First-principles data

Q: What does EAM (force field) give for Mo4W2TaTi2 (space group C2/m)?
A: The bulk modulus is 221 GPa.

Task: estimate the PET-OMat-S (machine-learned potential) result for Fe5Mn2 (space group P-1).
Answer: bulk modulus 182 GPa

Q: What does EAM (force field) give for CuPt5 (space group Cmmm)?
A: The bulk modulus is 275 GPa.

Task: estimate the HSE06 result for Ca2RbCsH6 (space group Fm-3m).
Answer: bulk modulus 25 GPa

Task: estimate the SevenNet-0 (machine-learned potential) result for ZnAg2SiS2Te2 (space group Fmm2).
Answer: bulk modulus 44 GPa

Q: What does PET-OMat-S (machine-learned potential) give for Co4HgCu3S8 (space group R-3m)?
A: The bulk modulus is 92 GPa.

Q: What does r²SCAN give for Sr2Ga3 (space group Cmcm)?
A: The bulk modulus is 40 GPa.

Task: estimate the SevenNet-l3i5 (machine-learned potential) result for La2OSe2 (space group Cmc21) (remark: doubtful: it relaxed to a cell whose proportions differ from the given one's by over 8%).
Answer: bulk modulus 63 GPa

Task: estimate the MACE-MPA-0 (machine-learned potential) result for MgGa2Te4 (space group I-42m).
Answer: bulk modulus 30 GPa

Task: estimate the PET-OMat-S (machine-learned potential) result for Mn2Fe4CoNi4Pd (space group Pmm2).
Answer: bulk modulus 96 GPa

Q: What does MEAM (force field) give for Al3Co (space group P63/mmc)?
A: The bulk modulus is 104 GPa.

Task: estimate the PBEsol result for Bi2SnInNi2 (space group P42/mcm).
Answer: bulk modulus 85 GPa